## La2CuGe in Fm-3m, #225
GGA-PBEsol results
remark: without LO-TO splitting
ω_max(Γ): 140 cm-1